Calculated properties

Task: estimate the r2SCAN result for InO$_2$Tl (R-3m).
Answer: ΔE$_f$ -1.37 eV atom⁻¹

Q: What does LAK give for BiOSbSr$_4$ (I4mm) (remark: doubtful: it includes the strain energy of another functional's geometry)?
A: The ΔE$_f$ is -1.65 eV atom⁻¹.

Q: What does rSCAN give for Hf2Pd3Pt3 (Fmmm) (remark: doubtful: it includes the strain energy of another functional's geometry)?
A: The ΔE$_f$ is -1.05 eV atom⁻¹.

Task: estimate the r2SCAN result for At$_4$CsFr$_3$ (Im-3m).
Answer: ΔE$_f$ -1.78 eV atom⁻¹

Task: estimate the optB86b-vdW result for HfPt$_2$Te$_6$ (R-3).
Answer: ΔE$_f$ -0.40 eV atom⁻¹

Task: estimate the WC result for S$_3$Sn$_4$Te (C2/m) (remark: doubtful: it includes the strain energy of another functional's geometry).
Answer: ΔE$_f$ -0.39 eV atom⁻¹

Q: What does SevenNet-l3i5 (machine-learned potential) give for K$_2$O$_4$PbZn (P2/m)?
A: The ΔE$_f$ is -1.25 eV atom⁻¹.

Q: What does LDA give for MgOZr$_3$ (Pm-3m)?
A: The ΔE$_f$ is -1.22 eV atom⁻¹.

Q: What does vdW-DF-cx give for GeSr$_2$Zn$_3$ (R-3m) (remark: doubtful: it includes the strain energy of another functional's geometry)?
A: The ΔE$_f$ is -0.31 eV atom⁻¹.

Q: What does PBEsol give for CoMo$_3$ (Immm)?
A: The ΔE$_f$ is 0.18 eV atom⁻¹.

Q: What does vdW-DF2 give for AsBa$_2$Cl (P4/mmm)?
A: The ΔE$_f$ is -2.00 eV atom⁻¹.

Task: estimate the r2SCAN result for Br$_2$I$_4$Na$_2$Th (C2/m).
Answer: ΔE$_f$ -1.72 eV atom⁻¹